When RbRuS$_{2}$ in C2/c is calculated with PBEsol+DMFT, the long-time d-shell moment in the paramagnet (maximum over sites) is 0.330 μ_B, the largest unscreened (instantaneous) d-shell local moment is 1.627 μ_B and the quasiparticle mass enhancement is 1.209.

We ran PET-OMat-S (machine-learned potential) on TaWCo$_{3}$Ni$_{3}$ in Amm2 (remark: without LO-TO splitting) and found that its highest-frequency Γ mode without LO–TO splitting is 284 cm⁻¹.

When Ga$_{2}$InPAs$_{2}$ in Imm2 is calculated with rSCAN, the electron effective mass is 0.06 m_e.

We ran MVS on C1 Na1 O5 Pu1 in P63/mmc ((11-20) biaxial strain, ε = +3.6%) and found that its magnetic moment is 0.37 μB/atom.

When Cs$_{2}$UO$_{2}$Cl$_{4}$ in C2/m is calculated with DD-RSH-CAM, the theoretical E$_{gap}$ is 7.07 eV.

We ran r2SCANh on MgScAlTe$_{4}$ in I$\bar{4}$ (-0.5% [110] uniaxial strain) and found that its theoretical E$_{gap}$ is 2.20 eV.

When Rb$_{2}$LaReN$_{4}$ in I$\bar{4}$ is calculated with optB86b-vdW, the theoretical E$_{gap}$ is 1.87 eV.

When Hg$_{4}$Se$_{3}$Te in R3m ((0001) biaxial strain, ε = +1%) is calculated with OFR2, the atomic volume is 30.8 A^3/atom.

When V$_{2}$PdLi in P4/mmm is calculated with MS1, the atomic volume is 13.1 A^3/atom.

We ran TPSS on Pb$_{2}$SnZn$_{2}$Se$_{5}$ in I4mm (remark: doubtful: it includes the strain energy of another functional's geometry) and found that its heat of formation is -0.42 eV atom⁻¹.

When Fr$_{4}$MgP$_{2}$ in R$\bar{3}$m is calculated with r²SCAN, the elastic stiffness constant C$_{13}$ is 6.35 GPa, the elastic stiffness constant C$_{33}$ is 28.10 GPa, the elastic stiffness constant C$_{44}$ is 3.51 GPa, the Poisson's ratio ν$_{H}$ in the Hill approximation is 0.323, the longitudinal sound velocity v$_{l}$ (polycrystalline) is 1.988 km s⁻¹ and the polycrystalline shear wave velocity is 1.017 km s⁻¹.

When Ti$_{2}$Ta$_{3}$V$_{3}$ in Immm is calculated with LDA, the near-Fermi-level density of states (DOS, window half-width ≈ 0.2 eV) is 1.590 states/eV per atom.

When AuTlBr$_{4}$ in C2/m is calculated with HSE (remark: doubtful), the m$_{h}$* (harmonic average over directions) is 1.739 m_e.

When SnGeSe$_{2}$ in P4/mmm is calculated with SCAN, the theoretical E$_{gap}$ is 0.00 eV.

When Mn3Ag5 in P2/m is calculated with GGA-PBEsol, the crystal density is 9.284 g/cm³, the average nearest-neighbor distance is 2.766 Å, the unit-cell parameter a is 5.685 Å, the b lattice parameter is 3.882 Å, the c is 5.708 Å and the β angle of the conventional unit cell is 90.16 degrees.

When Li$_{2}$BaGeSTeSe$_{2}$ in Cm is calculated with r²SCAN, the heat of formation is -1.29 eV atom⁻¹.